DD-r2SCANH with spin-orbit coupling predicts that strontium indate (Fd-3m) has a smallest vertical gap relative to the band gap Eg, both from DD-r2SCANH of 0.01 eV.

HSE06 gives Na4Mg4Bi3Sb (Pmc21) a calculated E_gap of 0.73 eV.

HSE06 gives Zn2SeS3 (P21) a calculated smallest direct gap of 2.57 eV.

r2SCAN predicts that CaPtH2 (P4/mmm) has an intraband plasma energy at the r2SCAN level of 7.06 eV, an electrical resistivity of a square nanowire 8 nm wide at 300 K (r2SCAN) of 9.1 uOhm cm, a phonon contribution to the resistivity at 77 K (Ziman formula, r2SCAN meta-GGA) of 1.13 uOhm cm, a phonon-limited (1/ρ)(dρ/dT) at T = 300 K from r2SCAN of 0.55 % per K, a Drude transport lifetime τtr at T = 300 K of 12.0 fs and a resistivity anisotropy ρ_max/ρ_min (r2SCAN) of 2.39.